Calculated properties

One impact of a neutral 25 eV H atom on Si(100)-(2×1), with one H on each dimer atom (incident along the normal, on a line that passes 1.92 Å from Si 1.2 Å below the top and 0.14 Å from Si 2.5 Å below the top, slab at 0 K, depths below the host's highest atom, negative above it) was studied in r2SCAN molecular dynamics (remark: the pseudopotentials make the closest collision's repulsion too low; one trajectory, not a mean), where its distance from the projectile to its nearest atom (at 0.1 fs) equals 2.88 Å, its distance from the projectile to its nearest atom (at 1 fs) equals 2.73 Å, its distance from the projectile to its nearest atom (at 1.9 fs) equals 2.73 Å, its distance from the projectile to its nearest atom (at 2.9 fs) equals 2.56 Å, its distance from the projectile to its nearest atom (at 3.8 fs) equals 2.19 Å and its distance from the projectile to its nearest atom (at 4.7 fs) equals 1.66 Å.
One impact of a neutral 25 eV O atom on clean m-HfO2(-111) (incidence along the surface normal, impact parameter 0.80 Å with respect to O at 1.2 Å depth and 1.59 Å with respect to Hf at 1.2 Å depth, surface temperature 0 K, depth counted downward from the top host atom) was studied in r2SCAN molecular dynamics (remark: one trajectory, not a mean), where its distance from the projectile to its nearest atom (at 0.5 fs) equals 3.44 Å, its distance from the projectile to its nearest atom (at 4.1 fs) equals 3.00 Å, its distance from the projectile to its nearest atom (at 7.7 fs) equals 2.59 Å, its distance from the projectile to its nearest atom (at 11.3 fs) equals 2.01 Å, its distance from the projectile to its nearest atom (at 15 fs) equals 1.47 Å and its distance from the projectile to its nearest atom (at 18.7 fs) equals 1.07 Å.